Calculated properties

| Compound | Symmetry | Case | Functional | Result |
|---|---|---|---|---|
| Ti9O2N4 | P-3c1 | (11-23) surface, ending in half a plane of O2N4 over 9 Ti | r2SCAN | displacement of surface nitrogen atoms away from the middle of the slab -0.32 angstrom; displacement of surface oxygen atoms away from the middle of the slab -0.18 angstrom |
| Th3Si2 | P4/mbm | (100) surface, ending in Th over Si | r2SCAN | displacement of surface thorium atoms away from the middle of the slab -0.18 angstrom |
| GaP2O6F | C2/c | (110) surface, ending in O over PO | r2SCAN | displacement of surface oxygen atoms away from the middle of the slab 0.11 angstrom |
| TbIr4B4 | P42/n | (100) surface, ending in half a plane of Tb over Ir | r2SCAN | displacement of surface terbium atoms away from the middle of the slab -0.43 angstrom |
| (100)-oriented zinc tetraborate surface | Cmcm | O-terminated, with B beneath | r2SCAN | displacement of surface oxygen atoms away from the middle of the slab 0.07 angstrom |
| (0001)-oriented Co2AuGe4 surface | R-3m | Ge-terminated, with Co beneath | r2SCAN | displacement of surface germanium atoms away from the middle of the slab -0.13 angstrom |
| (100)-oriented Pr(SO4)Cl surface | P21/c | terminated by half a layer of O, with SO beneath | r2SCAN | displacement of surface oxygen atoms away from the middle of the slab 0.02 angstrom |
| (101)-oriented orthorhombic manganese phosphide surface | Pnma | P-terminated, with P and 2 Mn beneath | r2SCAN | displacement of surface phosphorus atoms away from the middle of the slab 0.04 angstrom |
| lacunar spinel GaV4Se8 | F-43m | (110) surface, ending in Se over Se and V | r2SCAN | displacement of surface selenium atoms away from the middle of the slab 0.12 angstrom |
| (010)-oriented barium metatantalate surface | Pbam | terminated by half a layer of Ba, with O beneath | r2SCAN | displacement of surface barium atoms away from the middle of the slab -0.58 angstrom |
| (210)-oriented YPdSi2 surface | Pnma | Pd-terminated, with Si beneath | r2SCAN | displacement of surface palladium atoms away from the middle of the slab -0.32 angstrom |
| (100)-oriented TiGeVO6 surface | P42nm | terminated by 3 O, with TiGeV beneath | r2SCAN+U | displacement of surface oxygen atoms away from the middle of the slab 0.06 angstrom |
| Y2O2(O2) | C2/m | (010) facet, YO2-terminated, with YO2 beneath | r2SCAN | displacement of surface yttrium atoms away from the middle of the slab -0.14 angstrom; displacement of surface oxygen atoms away from the middle of the slab -0.02 angstrom |
| (010)-oriented CaCoTe2O8 surface | Cmmm | terminated by 2 O, with CaCoTe2O4 beneath | r2SCAN+U | displacement of surface oxygen atoms away from the middle of the slab 0.01 angstrom |
| (001)-oriented TbPd2Si2 surface | I4/mmm | terminated by half a layer of Tb, with Si beneath | r2SCAN | displacement of surface terbium atoms away from the middle of the slab -0.34 angstrom |
| (001)-oriented MgPSe2S surface | C2/m | terminated by 2 Se, with S beneath | r2SCAN+rVV10 | displacement of surface selenium atoms away from the middle of the slab 0.01 angstrom |
| (001)-oriented Sc3CuO surface | Cmcm | terminated by half a layer of O, with Sc beneath | r2SCAN | displacement of surface oxygen atoms away from the middle of the slab -0.22 angstrom |
| (10-11)-oriented 3R-calcium disilicide surface | R-3m | Si-terminated, with Ca beneath | r2SCAN | displacement of surface silicon atoms away from the middle of the slab -0.14 angstrom |
| antiperovskite Ti3InC | Pm-3m | (110) surface, ending in half a plane of Ti over TiInC | r2SCAN | displacement of surface titanium atoms away from the middle of the slab -0.16 angstrom |
| (001)-oriented Au2Be surface | I4/mmm | Au-terminated, with Be beneath | r2SCAN | displacement of surface gold atoms away from the middle of the slab 0.06 angstrom |
| (021)-oriented AsTeS3 surface | P21/c | S-terminated, with S and As2S beneath | r2SCAN+rVV10 | displacement of surface sulfur atoms away from the middle of the slab -0.26 angstrom |
| (110)-oriented Mg2Ti3O8 surface | C2/m | O-terminated, with O and MgTi beneath | r2SCAN | displacement of surface oxygen atoms away from the middle of the slab 0.06 angstrom |
| Gd8Sn3O8 | C2/m | (001) surface, ending in half a plane of Sn over O | r2SCAN | displacement of surface tin atoms away from the middle of the slab -0.60 angstrom |
| In2TeS4 | I4/m | (110) surface, ending in half a plane of Te over S | r2SCAN+rVV10 | displacement of surface tellurium atoms away from the middle of the slab -0.33 angstrom |